Formula & Space group & Functional & Cell volume per atom [Å³/atom] \\
\hline
AgBi$_3$O$_6$ & #10 & r²SCAN & 15 \\